Computed values

Holes in Mg(HSeO3)2 in P21/c was studied in r²SCAN with spin–orbit coupling (remark: The holes are so heavy that they may hop rather than move in bands, which the calculation assumes), where its peak τ-scaled power factor σS²/τ at room temperature equals 10 ×10¹⁰ W/(m K² s), its peak τ-scaled power factor σS²/τ at 600 K equals 9.0 ×10¹⁰ W/(m K² s) and its peak τ-scaled power factor σS²/τ at 900 K equals 8.0 ×10¹⁰ W/(m K² s).